Simulation summary

## the aqueous cleavage of the Ge-Ge bond of Ge(OH)F2-GeH3 (a cluster model of germanium) by water, 3 further explicit waters, in pure water, associative path
ωB97M-V/SMD//B3LYP-D4 results
remark: this method missed its lab check; ωB97M-V's barriers for Ge and SiGe are far above those from measured etch rates
gas-phase electronic contribution to ΔG‡ at 25 °C: 129.9 kJ/mol
implicit solvation term in ΔG‡ (25 °C): 2.3 kJ/mol
ZPE part of the Gibbs barrier (25 °C): 1.1 kJ/mol
thermal enthalpy contribution to the Gibbs free energy of activation at 25 °C: -3.3 kJ/mol
entropic component of the activation free energy (−TΔS, 25 °C): 50.0 kJ/mol

## H2O2/H3O⁺ oxidation of the Si-Si bond in the silicon cluster model SiH2(SiH3)-SiH3, in water, 3 further explicit waters, etchant at 1 mol/L, its parts already together, one-step oxidation
ωB97M-V/SMD//B3LYP-D4 results
remark: this method missed its lab check
gas-phase electronic contribution to ΔG‡ at 25 °C: 112.5 kJ/mol
implicit solvation term in ΔG‡ (25 °C): -33.8 kJ/mol
ZPE part of the Gibbs barrier (25 °C): 0.7 kJ/mol
thermal enthalpy contribution to the Gibbs free energy of activation at 25 °C: -0.5 kJ/mol
entropic component of the activation free energy (−TΔS, 25 °C): 50.1 kJ/mol

## HF2⁻-induced splitting of Hf(OH)3-OHf(OH)3 (HfO2 model cluster) at its Hf–O bond under aqueous conditions, 4 further explicit waters, etchant at 1 mol/L, a path on which the metal first binds the new group
ωB97M-V/SMD//B3LYP-D4 results
remark: this method missed its lab check; the metal has fewer neighbors than in many solids, so may react far more easily than its film; the metal may hold too few waters; ωB97M-V's barriers on metals are below measured ones; forms with a further bridge, which can be much lower, were left out
gas-phase electronic contribution to ΔG‡ at 25 °C: 32.2 kJ/mol
implicit solvation term in ΔG‡ (25 °C): 20.8 kJ/mol
ZPE part of the Gibbs barrier (25 °C): -1.6 kJ/mol
thermal enthalpy contribution to the Gibbs free energy of activation at 25 °C: -3.7 kJ/mol
entropic component of the activation free energy (−TΔS, 25 °C): 8.0 kJ/mol

## the aqueous oxidation of the Ge-Si bond of Ge(OH)3-SiH3 (a cluster model of SiGe) by ClO⁻, 3 further explicit waters, etchant at 1 mol/L, multistep oxidation
ωB97M-V/SMD//B3LYP-D4 results
remark: this method missed its lab check; only the oxidant's O transfer was searched, and its Cl transfer may be much faster; ωB97M-V's barriers for Ge and SiGe are far above those from measured etch rates
gas-phase electronic contribution to ΔG‡ at 25 °C: -140.5 kJ/mol
implicit solvation term in ΔG‡ (25 °C): 95.4 kJ/mol
ZPE part of the Gibbs barrier (25 °C): 15.7 kJ/mol
thermal enthalpy contribution to the Gibbs free energy of activation at 25 °C: -5.4 kJ/mol
entropic component of the activation free energy (−TΔS, 25 °C): 67.0 kJ/mol

## aqueous oxidation of the Si-Si bond of SiH(OH)-SiH2 in the ring SiH(OH)(SiH2)5 (a cluster model of amorphous silicon) by HO2⁻, 3 further explicit waters, etchant at 1 mol/L, multistep oxidation
ωB97M-V/SMD//B3LYP-D4 results
remark: this method missed its lab check
gas-phase electronic contribution to ΔG‡ at 25 °C: 26.2 kJ/mol
implicit solvation term in ΔG‡ (25 °C): 4.5 kJ/mol
ZPE part of the Gibbs barrier (25 °C): -2.0 kJ/mol
thermal enthalpy contribution to the Gibbs free energy of activation at 25 °C: -0.7 kJ/mol
entropic component of the activation free energy (−TΔS, 25 °C): 3.0 kJ/mol

## the aqueous cleavage of the In-N bond of In(NH2)2(NH3)-NHIn(NH2)2(NH3) (a cluster model of InN) by water, 3 further explicit waters, in pure water, hydrolysis
ωB97M-V/SMD//B3LYP-D4 results
remark: this method missed its lab check; the metal has fewer neighbors than in many solids, so may react far more easily than its film; the metal may hold too few waters; ωB97M-V's barriers on metals are below measured ones; forms with a further bridge, which can be much lower, were left out
gas-phase electronic contribution to ΔG‡ at 25 °C: 60.7 kJ/mol
implicit solvation term in ΔG‡ (25 °C): -18.3 kJ/mol
ZPE part of the Gibbs barrier (25 °C): -0.7 kJ/mol
thermal enthalpy contribution to the Gibbs free energy of activation at 25 °C: -1.8 kJ/mol
entropic component of the activation free energy (−TΔS, 25 °C): 2.8 kJ/mol

## aqueous H2O2/NH3 oxidation of the edge Si(OH)2-Si bond on an H-terminated Si10 cage representing Si(100), 3 further explicit waters, etchant at 1 mol/L, its parts already together, multistep oxidation
ωB97M-V/SMD//B3LYP-D4 results
remark: this method missed its lab check
gas-phase electronic contribution to ΔG‡ at 25 °C: -16.4 kJ/mol
implicit solvation term in ΔG‡ (25 °C): -16.0 kJ/mol
ZPE part of the Gibbs barrier (25 °C): 14.2 kJ/mol
thermal enthalpy contribution to the Gibbs free energy of activation at 25 °C: -3.5 kJ/mol
entropic component of the activation free energy (−TΔS, 25 °C): 67.2 kJ/mol

## aqueous cleavage of the Si-O bond of Si(CH3)2-O in the ring Si(CH3)2O(SiH2O) (a cluster model of a low-k organosilicate) by HF with H3O⁺, 3 further explicit waters, etchant at 1 mol/L, its parts already together, associative path
ωB97M-V/SMD//B3LYP-D4 results
remark: this method missed its lab check
gas-phase electronic contribution to ΔG‡ at 25 °C: -45.1 kJ/mol
implicit solvation term in ΔG‡ (25 °C): 17.7 kJ/mol
ZPE part of the Gibbs barrier (25 °C): 10.4 kJ/mol
thermal enthalpy contribution to the Gibbs free energy of activation at 25 °C: 0.3 kJ/mol
entropic component of the activation free energy (−TΔS, 25 °C): 52.9 kJ/mol

## the aqueous cleavage of the Si-O bond of Si(OH)3-OH by water, 6 further explicit waters, in pure water, associative path
ωB97M-V/SMD//B3LYP-D4 results
remark: this method missed its lab check
gas-phase electronic contribution to ΔG‡ at 25 °C: 0.8 kJ/mol
implicit solvation term in ΔG‡ (25 °C): 16.7 kJ/mol
ZPE part of the Gibbs barrier (25 °C): 8.6 kJ/mol
thermal enthalpy contribution to the Gibbs free energy of activation at 25 °C: -6.8 kJ/mol
entropic component of the activation free energy (−TΔS, 25 °C): 60.1 kJ/mol

## the aqueous cleavage of the Ge-Si bond of GeH3-SiH3 (a cluster model of SiGe) by OH⁻ with N(CH3)4⁺, 3 further explicit waters, etchant at 1 mol/L, its parts already together, direct path with no adduct
ωB97M-V/SMD//B3LYP-D4 results
remark: this method missed its lab check; ωB97M-V's barriers for Ge and SiGe are far above those from measured etch rates
gas-phase electronic contribution to ΔG‡ at 25 °C: 34.8 kJ/mol
implicit solvation term in ΔG‡ (25 °C): 31.6 kJ/mol
ZPE part of the Gibbs barrier (25 °C): -5.6 kJ/mol
thermal enthalpy contribution to the Gibbs free energy of activation at 25 °C: 1.1 kJ/mol
entropic component of the activation free energy (−TΔS, 25 °C): 46.4 kJ/mol

## wet-chemical cleavage of Si(OSiH3)(SiH3)2-H at the Si-H bond by OH⁻ together with N(CH3)4⁺ in aqueous medium, as a model of native oxide on Si, 3 further explicit waters, etchant at 1 mol/L, its parts already together, associative path
ωB97M-V/SMD//B3LYP-D4 results
remark: this method missed its lab check; rough, as its top isn't a saddle
gas-phase electronic contribution to ΔG‡ at 25 °C: 53.8 kJ/mol
implicit solvation term in ΔG‡ (25 °C): -9.8 kJ/mol
ZPE part of the Gibbs barrier (25 °C): -12.3 kJ/mol
thermal enthalpy contribution to the Gibbs free energy of activation at 25 °C: -2.9 kJ/mol
entropic component of the activation free energy (−TΔS, 25 °C): 6.1 kJ/mol

## HCl-induced splitting of Ge(OGeH3)2(OH)-OGeH3 (GeO2 model cluster) at its Ge–O bond under aqueous conditions, 3 further explicit waters, etchant at 1 mol/L, its parts already together, associative path
ωB97M-V/SMD//B3LYP-D4 results
remark: this method missed its lab check
gas-phase electronic contribution to ΔG‡ at 25 °C: -135.6 kJ/mol
implicit solvation term in ΔG‡ (25 °C): 95.4 kJ/mol
ZPE part of the Gibbs barrier (25 °C): 9.2 kJ/mol
thermal enthalpy contribution to the Gibbs free energy of activation at 25 °C: 2.4 kJ/mol
entropic component of the activation free energy (−TΔS, 25 °C): 51.7 kJ/mol

## HCl-induced splitting of HfF3-OHf(OH)3 (HfO2 model cluster) at its Hf–O bond under aqueous conditions, 3 further explicit waters, etchant at 1 mol/L, its parts already together, a path on which the metal first binds the new group
ωB97M-V/SMD//B3LYP-D4 results
remark: this method missed its lab check; the metal has fewer neighbors than in many solids, so may react far more easily than its film; the metal may hold too few waters; ωB97M-V's barriers on metals are below measured ones; forms with a further bridge, which can be much lower, were left out
gas-phase electronic contribution to ΔG‡ at 25 °C: 74.9 kJ/mol
implicit solvation term in ΔG‡ (25 °C): -7.7 kJ/mol
ZPE part of the Gibbs barrier (25 °C): -2.2 kJ/mol
thermal enthalpy contribution to the Gibbs free energy of activation at 25 °C: -1.3 kJ/mol
entropic component of the activation free energy (−TΔS, 25 °C): 2.1 kJ/mol

## breaking of the Ge-Si bond in a cluster model of SiGe, GeH2F-SiH3, on reaction with F⁻ in the aqueous phase, 3 further explicit waters, etchant at 1 mol/L, direct path with no adduct
ωB97M-V/SMD//B3LYP-D4 results
remark: this method missed its lab check; ωB97M-V's barriers for Ge and SiGe are far above those from measured etch rates
gas-phase electronic contribution to ΔG‡ at 25 °C: 55.8 kJ/mol
implicit solvation term in ΔG‡ (25 °C): 37.0 kJ/mol
ZPE part of the Gibbs barrier (25 °C): 2.8 kJ/mol
thermal enthalpy contribution to the Gibbs free energy of activation at 25 °C: 1.9 kJ/mol
entropic component of the activation free energy (−TΔS, 25 °C): 46.9 kJ/mol

## the aqueous cleavage of the Si-O bond of SiF3-OTi(OH)3 (a cluster model of a silicate of Ti) by acid hydrolysis with H3O⁺, 3 further explicit waters, etchant at 1 mol/L, associative path
ωB97M-V/SMD//B3LYP-D4 results
remark: this method missed its lab check; the metal has fewer neighbors than in many solids, so may react far more easily than its film; the metal may hold too few waters; forms with a further bridge, which can be much lower, were left out
gas-phase electronic contribution to ΔG‡ at 25 °C: 110.7 kJ/mol
implicit solvation term in ΔG‡ (25 °C): -66.4 kJ/mol
ZPE part of the Gibbs barrier (25 °C): -5.3 kJ/mol
thermal enthalpy contribution to the Gibbs free energy of activation at 25 °C: 0.4 kJ/mol
entropic component of the activation free energy (−TΔS, 25 °C): -2.6 kJ/mol

## the aqueous cleavage of the Si-Si bond of Si(SiH3)3-SiH3 (a cluster model of silicon) by HF with H3O⁺, 3 further explicit waters, etchant at 1 mol/L, its parts already together, direct path with no adduct
ωB97M-V/SMD//B3LYP-D4 results
remark: this method missed its lab check
gas-phase electronic contribution to ΔG‡ at 25 °C: 200.6 kJ/mol
implicit solvation term in ΔG‡ (25 °C): -93.8 kJ/mol
ZPE part of the Gibbs barrier (25 °C): 6.7 kJ/mol
thermal enthalpy contribution to the Gibbs free energy of activation at 25 °C: -0.3 kJ/mol
entropic component of the activation free energy (−TΔS, 25 °C): 57.4 kJ/mol